We ran r²SCAN on an In atom (with a share of the trapped electrons; neighbours O at 2.09, 2.19, 2.21 and 2.57 Å; nearest metal In at 2.74 Å; 1.56 Å from the defect) at an O vacancy holding one H (charge -1; as H on metal; the missing O was bonded to 2 In and 1 Ga; nearest metals In at 1.6 Å, In at 2.0 Å, In at 2.9 Å, In at 3.5 Å and Ga at 3.5 Å) in reduced-density amorphous InGaZnO₄ (ρ = 5.24 g cm⁻³) (remark: such values missed their lab check, which had only other elements; a learned potential made the glass; metals trap two of the electrons, and in HSE06 such forms are almost never as stable as charge +1) and found that its quadrupole coupling C_Q of ¹¹⁵In is -348 MHz and its field-gradient asymmetry η is 0.09.